compound & system & theory & remark & result \\
\hline
gas-phase dissociative ionization e⁻ + WEtF5 → WEtF4⁺ + F + 2 e⁻ & - & r2SCAN-D4//ωB97X-D3(BJ) & not checked against measurements & thermochemical threshold energy at 0 K 12.51 eV \\
transition state of the gas-phase oxidative addition Ir(acac)(CO)2 + CH3CH2I → Ir(C2H5)(acac)I(CO)2 & singlet path; acac: acetylacetonate & ωB97X-D3(BJ) & - & magnitude of the imaginary frequency 439 cm-1; total Hirshfeld charge on the first reactant's atoms -0.08 e \\
Ru(0001) bearing 4.0 terrace O per nm² & etch step *RuO + *O → RuO2(g) (the Ru is an adatom, and takes O from the terrace), 1.01 nm^2 surface supercell & r2SCAN+rVV10 & - & Ru-O distance at the transition state (a bond that the reaction forms) 2.50 Å; Ru-O distance at the transition state (a bond that the reaction breaks, shortest of 3) 2.01 Å; Ru-O distance at the transition state (a bond that the reaction breaks, longest of 3) 2.10 Å; lower bound on the transition state's imaginary frequency 197 cm-1 \\
gas-phase reaction Ga(dmae) → Ga + dmae & dmae: 2-dimethylaminoethoxo & a collision-limit estimate on PBE0-D3(BJ) & not checked against measurements & log10 of an upper bound on the high-pressure rate constant in s⁻¹ (200 °C) -27.7; log10 of an upper bound on the high-pressure rate constant in s⁻¹ (300 °C) -19.9; log10 of an upper bound on the high-pressure rate constant in s⁻¹ (400 °C) -14.4 \\